First-principles data

Crystal; Space group; System; Theory; Result
monoclinic MnIrP8; C2/c, No. 15; -; PBEsol; bulk modulus 160 GPa
monoclinic nickel(II) niobate; P2_1/c, No. 14; -; HSE06, on the structure from r2SCAN+U; electronic permittivity 5.09
cubic lead scandium antimonate; Pa-3, No. 205; -; r²SCAN; "density 8.34 g/cm³; energy above competing phases 32 meV/atom; cohesive energy 4.97 eV/atom"
trigonal La3ScAl2O9; P-3c1, No. 165; -; r2SCAN, of the electrons alone, at long wavelengths; "birefringence 0.040; refractive index 2.126"
trigonal CaAl2C2; P-3m1, No. 164; -; HSE06; calculated band gap 1.59 eV
monoclinic Sr2DyTaO6; P2_1/c, No. 14; temperature: 300; r²SCAN; "lattice thermal conductivity in its best direction at 300 K by the Boltzmann equation in r2SCAN 3.21 W/(m K); mean lattice thermal conductivity with one isotope of each element at 300 K by the Boltzmann equation in r2SCAN 3.11 W/(m K); share of the heat-carrying phonons' scattering that is by four-phonon collisions at 300 K by the Boltzmann equation in r2SCAN 12.1 %; free path beyond which half of the heat is carried at 300 K by the Boltzmann equation in r2SCAN 20.4 nm; lattice thermal conductivity along a at 300 K by the Boltzmann equation in r2SCAN 2.96 W/(m K); lattice thermal conductivity along b at 300 K by the Boltzmann equation in r2SCAN 3.18 W/(m K)"
Ra2HgSn; Pmma; -; r²SCAN; formation energy -0.55 eV per atom
half-Heusler VCoSb; -; -; r²SCAN; "root-mean-square Fermi velocity 1.50 10⁵ m/s; plasma frequency along a 1.90 eV; plasma frequency along b 1.90 eV; plasma frequency along c 1.90 eV"
tetragonal LaGd4Y3O8Te2F4; P4mm, No. 99; -; r²SCAN; volume 16.6 Å³ per atom
LaPd4Ag; Cmmm; (010) surface; r²SCAN; surface energy 1.34 J/m²
Ge2S3; P63/mmc; -; vdW-DF-cx; volume 19.3 Å³ per atom
tetragonal Ca8Mg2NiPt; P422, No. 89; -; r2SCAN, from the optical spectrum; plasma energy of the free electrons 3.82 eV